Simulation summary

CdLiRbTe2 (No. 119) by r²SCAN+rVV10 shifted to the HSE06 gap → refractive index at 589 nm (across c) 2.59, refractive index at 589 nm (along c) 2.65